Computed values

Al$_{3}$Ni$_{2}$ (P$\bar{3}$m1), randomly distributed Cl_Ni substitutional defects, Ni-site fraction 15%, overall site fraction 6.0/100, no phonons, direction-averaged
functional: r2SCAN + Kubo-Greenwood on PBEsol geometries
remark: the lattice partly rebuilt itself on relaxing
residual resistivity ρ$_{0}$: 168 μΩ cm
residual resistivity per unit defect concentration: 28 μΩ cm per % of sites

Mo (Im$\bar{3}$m), randomly distributed Ta_Mo substitutional defects, concentration of 12.0 per 100 host sites, no thermal vibrations, isotropic average
functional: PBEsol + Kubo-Greenwood
remark: the extrapolation to zero broadening is over 20% unsure; spin-orbit coupling, which is left out, would probably raise it
residual resistivity ρ$_{0}$: 4.2 μΩ cm
residual resistivity per unit defect concentration: 0.35 μΩ cm per % of sites

Al (Fm$\bar{3}$m), randomly distributed Zr_Al substitutional defects, concentration of 5.8 per 100 host sites, no thermal vibrations, isotropic average
functional: PBEsol + Kubo-Greenwood
residual resistivity ρ$_{0}$: 33.9 μΩ cm
residual resistivity per unit defect concentration: 5.9 μΩ cm per % of sites

Ir (Fm$\bar{3}$m), random distribution of V on the Ir sublattice, concentration of 2.9 per 100 host sites, no thermal vibrations, isotropic average
functional: LDA + Kubo-Greenwood on PBEsol geometries
remark: spin-orbit coupling, which is left out, would probably raise it
residual resistivity ρ$_{0}$: 6.4 μΩ cm
residual resistivity per unit defect concentration: 2.2 μΩ cm per % of sites

AlNi (Pm$\bar{3}$m), randomly distributed Si_Al substitutional defects, Al-site fraction 24%, overall site fraction 11.8/100, no phonons, direction-averaged
functional: r2SCAN + Kubo-Greenwood on PBEsol geometries
residual resistivity ρ$_{0}$: 7.8 μΩ cm
residual resistivity per unit defect concentration: 0.66 μΩ cm per % of sites

Ru (P6$_{3}$/mmc), randomly distributed Mg_Ru substitutional defects, concentration of 12.0 per 100 host sites, no thermal vibrations, isotropic average
functional: r2SCAN + Kubo-Greenwood on PBEsol geometries
residual resistivity ρ$_{0}$: 66.0 μΩ cm
residual resistivity per unit defect concentration: 5.5 μΩ cm per % of sites

Al$_{3}$Sc (Pm$\bar{3}$m), randomly distributed Cu_Al substitutional defects, Al-site fraction 16%, overall site fraction 12.0/100, no phonons, direction-averaged
functional: PBEsol + Kubo-Greenwood
residual resistivity ρ$_{0}$: 47.6 μΩ cm
residual resistivity per unit defect concentration: 4.0 μΩ cm per % of sites